| formula | space group | functional | n(589 nm) at 48° from the a axis | nb(589 nm) | n(589 nm) at 34° from c |
|---|---|---|---|---|---|
| AgMnF4·4H2O | P21/m | r²SCAN+U+rVV10 shifted to the HSE06 gap | 1.54 | 1.57 | 1.65 |